- free-standing 1T-HfS₂ monolayer with Zr at the Hf site: rev-vdW-DF2 most stable charge state for EF at midgap 0.00 e
- an adatom of Ti on the Se face on free-standing monolayer WSSe (Janus 2H): HSE06 most stable charge state for EF at midgap 1 e, stable charge state, max. 1 e, minimum stable charge state 0.00 e
- In_Se point defect in suspended monolayer InSe: rev-vdW-DF2 (remark: a further charge may be stable) most stable charge state for EF at midgap 0.00 e
- Au_Se defect in a free-standing 2H-WSe₂ monolayer: HSE06 most stable charge state for EF at midgap 0.00 e, stable charge state, max. 1 e, minimum stable charge state -1 e
- K adatom on a freestanding GaS monolayer: r2SCAN+rVV10 most stable charge state for EF at midgap 1 e
- C_N defect in a freestanding h-BN monolayer: HSE06 most stable charge state for EF at midgap 0.00 e, stable charge state, max. 0.00 e, minimum stable charge state -1 e
- Sn_Si point defect in suspended monolayer WSi₂N₄: r2SCAN+rVV10 most stable charge state for EF at midgap -1 e
- Re on Mo's site in free-standing monolayer MoS2 (2H) under 2% biaxial compression: dielectric-dependent range-separated hybrid r2SCAN most stable charge state for EF at midgap 1 e, stable charge state, max. 1 e, minimum stable charge state -1 e
- free-standing 1T-ZrS₂ monolayer with Se at the S site: dielectric-dependent range-separated hybrid r2SCAN (remark: a charge is only barely stable) most stable charge state for EF at midgap 0.00 e, stable charge state, max. 2 e, minimum stable charge state 0.00 e
- Ga adatom on a freestanding GaSe monolayer: r2SCAN+rVV10 most stable charge state for EF at midgap 1 e
- Pt_Se defect in a free-standing 2H-MoSe₂ monolayer: rev-vdW-DF2 most stable charge state for EF at midgap 0.00 e
- B_S defect in a free-standing 2H-WS₂ monolayer: rev-vdW-DF2 most stable charge state for EF at midgap -1 e
- Sn on Te's site in free-standing monolayer 2H-MoTe2: HSE06 (remark: a charge is only barely stable) most stable charge state for EF at midgap 0.00 e, stable charge state, max. 1 e, minimum stable charge state -1 e
- an adatom of O on free-standing monolayer 1T-PtSe2: HSE06 most stable charge state for EF at midgap 0.00 e, sole thermodynamically stable charge 0.00 e
- freestanding 1T-SnS₂ monolayer with one K adatom: dielectric-dependent range-separated hybrid r2SCAN most stable charge state for EF at midgap 1 e, stable charge state, max. 1 e, minimum stable charge state -1 e
- N_Se point defect in unsupported puckered 2D SnSe: rev-vdW-DF2 most stable charge state for EF at midgap -1 e
- free-standing pentagonal PdSe₂ ML with S on one Se site: r2SCAN+rVV10 most stable charge state for EF at midgap 0.00 e
- Sn adatom on a freestanding SnO monolayer: r2SCAN+rVV10 (remark: a further charge may be stable) most stable charge state for EF at midgap 0.00 e
- free-standing 1T-HfSe₂ monolayer with Zr at the Hf site: rev-vdW-DF2 most stable charge state for EF at midgap 0.00 e
- H adatom on free-standing phosphorene: rev-vdW-DF2 most stable charge state for EF at midgap 0.00 e